Simulation summary

PET-OMAD-S (machine-learned potential) predicts that ordered Hg0.25Zn0.75Se (#156) has a formation enthalpy of -0.53 eV atom⁻¹.

r2SCAN+rVV10 predicts that C3Ti2V (#139) has a formation enthalpy of -0.90 eV atom⁻¹.